Simulation summary

We ran r²SCAN+D3(BJ) on a neutral O vacancy (next to 3 Ge) in GeSnO4 [Pmn21] (24-atom cell, from the pure elements) (remark: doubtful: it includes the strain energy of another functional's geometry) and found that its formation energy is 5.09 eV.

When neutral Bi on the Te site in Bi4Te2Se [No. 166] (vs. pure elements, 28 atoms/cell) is calculated with DFT-LDA (remark: doubtful: it includes the strain energy of another functional's geometry), the formation energy is 0.59 eV.

When a neutral O vacancy (next to 2 Ge and 1 Si) in GeSiO4 [Cmmm] (48-atom cell, from the pure elements) is calculated with r2SCAN meta-GGA, the formation energy is 4.97 eV.

When neutral F in an interstitial position in HfSiC2 [No. 160] (vs. pure elements, 28 atoms/cell) is calculated with SevenNet-l3i5+D3(BJ) (machine-learned potential), the formation energy is -2.15 eV.

When a neutral Pt-on-Ge antisite (site 2 of 3) in Pt8Ge3Si5 [Cm] (32-atom cell, from the pure elements) is calculated with PET-OMAD-S (machine-learned potential), the formation energy is 1.06 eV.

We ran DFT (PBE) on a neutral vacancy on the Nb sublattice in Li2TaNbO6 [No. 146] (vs. pure elements, 40 atoms/cell) and found that its formation energy is 17.12 eV.

When a neutral Si-on-Ge antisite (site 3 of 3) in Ge3Si5 [R3m] (32-atom cell, Si-rich) is calculated with DFT (PBE), the formation energy is 0.03 eV.

When a neutral vacancy on the Na sublattice in NaAu2 [No. 227] (24-atom host supercell, Na-rich regime) is calculated with PET-MAD-S 1.6 (machine-learned potential), the formation energy is 1.45 eV.